Simulation summary

Cr2SiO4 (space group #70), temperature: 300 by hybrid DFT (HSE06) → share of the heat-carrying phonons' scattering that is by four-phonon collisions at 300 K by the Boltzmann equation in HSE06 10.3 %, free path beyond which half of the heat is carried at 300 K by the Boltzmann equation in HSE06 52.3 nm